Computed values

crystal, case, functional, remark, result
SiH2OH_ads on ruthenium (10-15), -, rev-vdW-DF2, "this method missed its lab check; a bond is so stretched that an adsorbate may be little more than its pieces; some starts fell apart, so it may be short-lived", "formation energy E_f with respect to gaseous H2O, SiH4 and H2 -3.20 eV"
"water molecule taken up intact or as two OH groups by an amorphous oxide of indium, gallium and zinc in the atomic ratio 2:3:1", "mean over sites beside voids, Fermi level at the conduction band minimum, against water vapour", HSE06 (relaxed in HSE06), "a learned potential made the glass; not checked against measurements, and a related check on crystals missed; without dispersion", "formation energy (charge 0, as two hydroxyls) -0.79 eV"
CCCHCC adsorbed on Sc/Si-terminated ScSi(010) (axes c < a < b), -, rev-vdW-DF2, this method missed its lab check, energy of formation from CH4(g) and H2(g) 7.59 eV
Mo(CH2CHCH2)Cp adsorbed on Mo(321), -, RPBE//rev-vdW-DF2, the same calculation in rev-vdW-DF2 missed its lab check, "formation energy with Mo(s), CH4(g) and H2(g) as reference states 8.11 eV"
adsorbed CNH on Si-terminated CoSi2(111), -, r²SCAN+rVV10//rev-vdW-DF2, the same calculation in rev-vdW-DF2 missed its lab check, "formation energy E_f with respect to gaseous CH4, NH3 and H2 2.28 eV"
NH_ads on rhodium (111), -, rev-vdW-DF2, this method missed its lab check, energy of formation from NH3(g) and H2(g) -0.25 eV
single F-for-O substitution in an amorphous oxide with cation composition In:Ga:Zn = 5:1:6, "at an O site originally bonded to Ga at 1.90 Å, Zn at 1.97 Å, In at 2.11 Å, Zn at 2.12 Å, Fermi level at the conduction band minimum, against ½F2 and ½O2", r2SCAN, a learned potential made the glass; not checked against measurements; one site in one model; in a larger cell the conduction band may take its electrons; includes a lasting rearrangement of the glass, ΔE_f (charge -1) 1.21 eV
O-vacancy defect near the interface between Al2O3 and Al0.25Ga0.75N(0001), "1.1 Å into the amorphous Al2O3 from interface 2, the N face, (000-1), of Al0.25Ga0.75N against Al2O3, at a site bonded to 3 Al, Fermi level at the VBM of Al0.25Ga0.75N, against O2 molecules", r2SCAN, one site in one model; a nearby site is lower; a lower state of another sort isn't counted; a lower structure may be missing; not checked against measurements, "ΔE_f, charge state +2 3.90 eV"
CH2CH(ads) on TiN(100) with N/Ti termination, -, rev-vdW-DF2, this method missed its lab check, energy of formation from CH4(g) and H2(g) 2.69 eV
F on O's site in amorphous InGaZnO4, "at an O site originally bonded to Zn at 1.91 Å, In at 2.16 Å, In at 2.16 Å, In at 2.29 Å, Fermi level at the conduction band minimum, against ½F2 and ½O2", DD-PBE0, a learned potential made the glass; not checked against measurements; one site in one model, ΔE_f (charge +1) -0.34 eV
oxygen interstitial (O_i) in a-In-Ga-Zn-O with In:Ga:Zn = 3:1:2, "at a site where it rests at charge 0 as a peroxide ion, with O bonded to Ga at 1.92 Å, Zn at 1.98 Å, and O bonded to Ga at 2.02 Å, Ga at 2.09 Å, Fermi level at the conduction band minimum, against ½O2", DD-PBE0, "a learned potential made the glass; not checked against measurements, and a related check on crystals missed; a single hole may be bound too weakly; one site in one model", ΔE_f (charge -1) 0.78 eV
V_O defect in the interface region of a-Al2O3 on a-InGaZn4O7, "6.7 Å into the amorphous InGaZn4O7 from interface 2, at a site bonded to 1 Ga + 1 In + 1 Zn, Fermi level at the VBM of amorphous InGaZn4O7, against O2 molecules", HISS, one site in one model; not checked against measurements, "ΔE_f, charge state +1 2.04 eV; ΔE_f, charge state 0 4.21 eV"
TaH2_ad on N-term. ε-TaN(10-11), -, rev-vdW-DF2, this method missed its lab check, formation energy with respect to solid Ta and gas-phase H2 -0.51 eV
interstitial N2 molecule in a-InZnO with In:Zn = 1:5, "at a site beside a void where it rests at charge 0 as an N2 molecule, with N bonded to no metal, and N bonded to In at 2.57 Å, Fermi level at the conduction band minimum, against N2 gas", HSE06, a learned potential made the glass; not checked against measurements; without dispersion; one site in one model, ΔE_f (charge 0) 1.36 eV
CH3CHCHC adsorbed on the Si-terminated C54 TiSi2(111) surface, -, RPBE//rev-vdW-DF2, the same calculation in rev-vdW-DF2 missed its lab check, energy of formation from CH4(g) and H2(g) 5.22 eV
SiI adsorbed on Mo/Si-terminated tetragonal MoSi2(110), -, optB88-vdW//rev-vdW-DF2, the same calculation in rev-vdW-DF2 missed its lab check, "formation energy E_f with respect to gaseous SiH4, HI and H2 -1.86 eV"